We ran r²SCAN-D4//ωB97X-D3(BJ) on electron-attachment-induced CO loss from gas-phase IrF(CO)3 giving IrF(CO)2⁻ (remark: not checked against measurements) and found that its minimum energy thermochemically required for the reaction at 0 K is -0.45 eV.

When SH_N defect in free-standing single-layer h-BN is calculated with HSE06 hybrid DFT (remark: not checked against measurements), the formation energy when neutral (from α-S, H2 gas and N2 gas) is 3.28 eV.